DFT results

Ba4In2Te2S5 (101) (P4/mbm), Ba termination above Te by r2SCAN+rVV10 → empty surface states below conduction bottom 0.32 eV, tensile surface stress averaged over directions -0.2 N/m
ZnB3O4(OH)3 (P21/c), (100) surface, ending in O over BH by r²SCAN → outer atoms move out from slab middle (O) -0.16 Å